When a Zn atom (bonded to 4 O; 3.44 Å from the defect) at an O vacancy (charge 0; the missing O was bonded to 3 In and 1 Zn; nearest metals In at 1.7 Å, In at 2.2 Å, Zn at 2.3 Å, In at 2.7 Å and Zn at 3.4 Å) in amorphous In-Zn-O with In:Zn = 2:1 is calculated with HSE06 on r²SCAN geometries (remark: such values missed their lab check; a learned potential made the glass; it may ionize in a larger cell), the ⁶⁷Zn quadrupolar coupling constant C_Q is 26.9 MHz.
When a Zn atom (bonded to 5 O; 3.64 Å from the defect) at an O vacancy (charge 0; the missing O was bonded to 1 Ga and 3 Zn; nearest metals Zn at 1.7 Å, Zn at 1.7 Å, Zn at 1.9 Å, Ga at 2.1 Å and Ga at 3.3 Å) in amorphous oxide with a metal composition of In:Ga:Zn = 1:3:6 is calculated with HSE06 on r²SCAN geometries (remark: such values missed their lab check; a learned potential made the glass), the ⁶⁷Zn quadrupolar coupling constant C_Q is -31.9 MHz.